Compound & System & Theory & Remark & Mean static electronic polarizability [Å³] \\
\hline
gaseous SrI2 & name: strontium diiodide & ωB97M-V without VV10//ωB97X-D3(BJ) & not checked against measurements & 16.3 \\
gaseous BCl2(NH3) & name: amminedichloroboron & ωB97M-V without VV10//ωB97X-D3(BJ) & not checked against measurements & 9.51 \\
gaseous ZnEt(OEt) & name: ethoxo(ethyl)zinc & ωB97M-V without VV10//ωB97X-D3(BJ) & not checked against measurements & 11.9 \\
gaseous SiF(OMe) & name: fluoro(methoxo)silicon & ωB97M-V without VV10//ωB97X-D3(BJ) & not checked against measurements & 6.86 \\
gaseous SrCl & name: strontium monochloride & ωB97M-V without VV10//ωB97X-D3(BJ) & not checked against measurements & 24.1 \\
gaseous SbF2Cl & name: chlorodifluoroantimony & ωB97M-V without VV10//ωB97X-D3(BJ) & not checked against measurements & 7.73 \\
gaseous Ga(C5Me5) & name: (pentamethylcyclopentadienyl)gallium & ωB97M-V without VV10//ωB97X-D3(BJ) & not checked against measurements & 22.3 \\
gaseous Zr(MeCp)(OMe) & name: methoxo(methylcyclopentadienyl)zirconium & ωB97M-V without VV10//ωB97X-D3(BJ) & not checked against measurements & 21.9 \\